Calculated properties

transition-state theory on rev-vdW-DF2//r2SCAN+rVV10 predicts that the reaction Mo(PhEt)2 → C16H19Mo* + H* (by C-H scission, on the surface's metal atoms; Mo(PhEt)2 = bis(ethylbenzene)molybdenum) at a full inhibitor layer of bis(dimethylamino)dimethylsilane (bound by SiMe2(NMe2)2 → SiC4H12N* + C2H6N*; 1.1 per nm²) on bare (100) face of TiN (1.78 nm² supercell, gas pressure 10 Pa) (remark: not checked against measurements; a structure isn't fully relaxed; assumes that the H is carried off; with estimated vibrations) has a log10 of the net rate per site in s⁻¹ at 150 °C, ignoring competing reactions of -16.1, a log10 of the net rate per site in s⁻¹ at 250 °C, ignoring competing reactions of -13.4 and a log10 of the net rate per site in s⁻¹ at 350 °C, ignoring competing reactions of -11.5.
transition-state theory on ωB97M-V//r2SCAN+rVV10 gives the reaction C6H15OSi* + H* → C6H16OSi at a full inhibitor layer of butyl(dimethylamino)dimethylsilane (bound by SiMe2(nBu)(NMe2) + H* → SiC6H15* + C2H7N; 2.7 per nm²) on non-crystalline Al2O3 with 7.2 surface OH groups per square nanometer (surface cell area 1.11 nm²) (remark: r2SCAN+rVV10 missed its lab check on layers' densities and losses; one patch of a glass that a learned potential made; the slab has a lower form) a log10 of the net rate per site in s⁻¹ at 150 °C, ignoring competing reactions of 1.1, a log10 of the net rate per site in s⁻¹ at 250 °C, ignoring competing reactions of 4.6, a log10 of the net rate per site in s⁻¹ at 350 °C, ignoring competing reactions of 7.0 and a log10 of the net rate per site in s⁻¹ at 450 °C, ignoring competing reactions of 8.7.
transition-state theory on rev-vdW-DF2//r2SCAN+rVV10 gives the reaction O-H* + HfCp2Me2 → O-Hf(C5H5)Me2* + CpH (HfCp2Me2 = bis(cyclopentadienyl)dimethylhafnium) at a full inhibitor layer of butanethiol (bound by BuSH + OH* → C4H9S* + H2O; 3.3 per nm²) on non-crystalline HfO2 with 6.7 surface OH groups per square nanometer (1.19 nm² supercell, gas pressure 10 Pa) (remark: not checked against measurements; a surface atom is drawn up, over an unknown barrier; an unconfirmed saddle; one patch of a glass that a learned potential made; the separated products may be too high; with estimated vibrations) a log10 of the net rate per site in s⁻¹ at 150 °C, ignoring competing reactions of -28.2, a log10 of the net rate per site in s⁻¹ at 250 °C, ignoring competing reactions of -23.4 and a log10 of the net rate per site in s⁻¹ at 350 °C, ignoring competing reactions of -20.0.
transition-state theory on rev-vdW-DF2//r2SCAN+rVV10 gives the reaction Hf(OtBu)4 → C16H35HfO4* + H* (by C-H scission; Hf(OtBu)4 = tetrakis(tert-butoxo)hafnium) at a full inhibitor layer of pyridine (bound by pyridine → C5H4N* + ½ H2; 4.7 per nm²), less one molecule per cell, on Cu (111), bare (1.48 nm² supercell, gas pressure 10 Pa) (remark: not checked against measurements; assumes that the H is carried off; with estimated vibrations) a log10 of the net rate per site in s⁻¹ at 150 °C, ignoring competing reactions of -17.1, a log10 of the net rate per site in s⁻¹ at 250 °C, ignoring competing reactions of -14.9 and a log10 of the net rate per site in s⁻¹ at 350 °C, ignoring competing reactions of -13.4.
transition-state theory on optB88-vdW//r2SCAN+rVV10 predicts that the reaction Mo(CO)6 → MoC6O6(NH2)* (in which the surface's Si-N bond parts, with what it took from the surface in brackets) at a full inhibitor layer of trichloro(propyl)silane (bound by Si(nPr)Cl3 + H* → SiC3H7Cl2* + HCl; 2.6 per nm²), less one molecule per cell, on non-crystalline Si3N4 with 4.3 surface NH2 and 4.3 surface NH per square nanometer (1.16 nm² supercell, gas pressure 10 Pa) (remark: not checked against measurements; from a constrained structure, not a true saddle; its edge-sharing tetrahedra may be unusually reactive; one patch of a glass that a learned potential made; the product can fall back, so it assumes a further step that takes 1 s; the slab has a lower form; with estimated vibrations) has a log10 of the net rate per site in s⁻¹ at 150 °C, ignoring competing reactions of -18.4, a log10 of the net rate per site in s⁻¹ at 250 °C, ignoring competing reactions of -15.7 and a log10 of the net rate per site in s⁻¹ at 350 °C, ignoring competing reactions of -15.2.
transition-state theory on r2SCAN+rVV10 predicts that the reaction [C5H7O2]* + MoCl5 → Cl* + [C5H7O2]MoCl4* at a full inhibitor layer of acetylacetone (enol) (bound by Hacac → C5H7O2* + ½ H2; 2.7 per nm²) on W (110), bare (1.48 nm² supercell, gas pressure 10 Pa) (remark: not checked against measurements; a lower path may exist; from a constrained structure, not a true saddle; other bonds change too; the product can fall back, so it assumes a further step that takes 1 s; the top may be a constrained point on the way into the layer; with estimated vibrations) has a log10 of the net rate per site in s⁻¹ at 250 °C, ignoring competing reactions of 3.2, a log10 of the net rate per site in s⁻¹ at 400 °C, ignoring competing reactions of 0.3 and a log10 of the net rate per site in s⁻¹ at 550 °C, ignoring competing reactions of -2.2.
transition-state theory on rev-vdW-DF2//r2SCAN+rVV10 gives the reaction O-H* + Hf(MeCp)2Me2 → O-Hf(MeCp)2Me* + CH4 (Hf(MeCp)2Me2 = dimethylbis(methylcyclopentadienyl)hafnium) at a full inhibitor layer of (dimethylamino)trimethylsilane (bound by SiMe3(NMe2) + H* → SiC3H9* + C2H7N; 2.8 per nm²), less one molecule per cell, on non-crystalline SiO2 with 4.1 surface OH groups per square nanometer (1.45 nm² supercell, gas pressure 10 Pa) (remark: not checked against measurements; one patch of a glass that a learned potential made; the slab has a lower form; with estimated vibrations) a log10 of the net rate per site in s⁻¹ at 150 °C, ignoring competing reactions of -7.3, a log10 of the net rate per site in s⁻¹ at 250 °C, ignoring competing reactions of -6.4 and a log10 of the net rate per site in s⁻¹ at 350 °C, ignoring competing reactions of -5.7.
transition-state theory on optB88-vdW//r2SCAN+rVV10 gives the reaction HfCl4 → HfCl3* + Cl* at a full inhibitor layer of butanethiol (bound by BuSH → C4H9S* + ½ H2; 5.7 per nm²), less one molecule per cell, on Ru (0001), bare (1.57 nm² supercell, gas pressure 10 Pa) (remark: not checked against measurements; from a constrained structure, not a true saddle; the product can fall back, so it assumes a further step that takes 1 s; the top may be a constrained point on the way into the layer; with estimated vibrations) a log10 of the net rate per site in s⁻¹ at 150 °C, ignoring competing reactions of -4.3, a log10 of the net rate per site in s⁻¹ at 250 °C, ignoring competing reactions of -6.0 and a log10 of the net rate per site in s⁻¹ at 350 °C, ignoring competing reactions of -7.1.